Computed values

At the PBE0-D3(BJ)/SMD//B3LYP-D4 level, the aqueous cleavage of the Si-O bond of SiF3-OSiH3 (a cluster model of SiO2) by F⁻ (4 further explicit waters, etchant at 1 mol/L, an alternative to the lowest path found, associative path) (remark: this method missed its lab check; rough, as a constrained structure stands in for a saddle) shows a Gibbs free energy of activation ΔG‡ at 25 °C for the greatest climb from the reactants or any previously reached minimum of 38.0 kJ mol⁻¹.